{"compound": "LaLuS8Ta2", "space_group": "Cm, #8", "system": "same cell size and shape as LaScTa2S8", "method": "HSE06+D3(BJ)", "computed band gap [eV]": 1.46}
{"compound": "Li2RhGa", "space_group": "F-43m", "system": "+1.5% biaxial strain in the (001) plane", "method": "LDA", "density of states within about 0.2 eV of the Fermi level [states/eV per atom]": 0.330, "mean Fermi velocity [10⁵ m/s]": 7.687}